At the r²SCAN+U level, IrV₂O₅ in Cc, No. 9 shows a calculated density of 7.39 g/cc and a signed distance to the hull of all other phases (positive above) of 96 meV per atom.

According to r²SCAN+rVV10, TaPd₂Se₄ in Pnnm, No. 58 has a calculated density of 7.84 g/cc, a signed distance to the hull of all other phases (positive above) of 40 meV per atom, an energy of cohesion of 4.63 eV per atom and a Fermi-level density of states of 0.11 per eV per atom.

At the r²SCAN level, ZrW in P321, No. 150 shows a calculated density of 11.64 g/cc, a signed distance to the hull of all other phases (positive above) of 34 meV per atom, an energy of cohesion of 6.90 eV per atom and a Fermi-level density of states of 0.48 per eV per atom.

At the r²SCAN level, γ-Nb4N3 in I4/mmm shows a calculated density of 8.25 g/cc, an energy of cohesion of 6.86 eV per atom and a Fermi-level density of states of 0.352 per eV per atom. In experiments on NbN0.75 (alloy, tetragonal, I4/mmm), the density is 8.32 g/cm³ (300 K, 42.9 at.% N).

At the r²SCAN+rVV10 level, Nb₅S₂ in I4/mmm, No. 139 shows a calculated density of 7.32 g/cc, a signed distance to the hull of all other phases (positive above) of 48 meV per atom, an energy of cohesion of 6.39 eV per atom and a Fermi-level density of states of 0.68 per eV per atom.

At the r²SCAN+U+rVV10 level, CoMoF₇ in P1̄, No. 2 shows a calculated density of 3.76 g/cc and a signed distance to the hull of all other phases (positive above) of 55 meV per atom.

According to r²SCAN+U+rVV10, CaCu3O4 in P4/mmm has a calculated density of 5.17 g/cc and a signed distance to the hull of all other phases (positive above) of 81 meV per atom.

According to r²SCAN+U, CaNiScO₄ in C2/c, No. 15 has a calculated density of 3.80 g/cc and a signed distance to the hull of all other phases (positive above) of 198 meV per atom.

At the r²SCAN level, Sc₃ZrN in P6₃/mmc, No. 194 shows a calculated density of 4.11 g/cc, a signed distance to the hull of all other phases (positive above) of 75 meV per atom, an energy of cohesion of 5.32 eV per atom and a Fermi-level density of states of 0.57 per eV per atom.

According to r²SCAN, YSc₂Ge in Pnma, No. 62 has a calculated density of 4.33 g/cc, a signed distance to the hull of all other phases (positive above) of 59 meV per atom, an energy of cohesion of 4.59 eV per atom and a Fermi-level density of states of 0.52 per eV per atom.

According to r²SCAN, Ti₂VFe₃Ge₃ in Pnma, No. 62 has a calculated density of 7.02 g/cc, a signed distance to the hull of all other phases (positive above) of 32 meV per atom, an energy of cohesion of 4.81 eV per atom and a Fermi-level density of states of 0.59 per eV per atom.

According to LAK, Zn₂AlP₅ in I4̄, No. 82 has a calculated density of 3.28 g/cc and a signed distance to the hull of all other phases (positive above) of 71 meV per atom.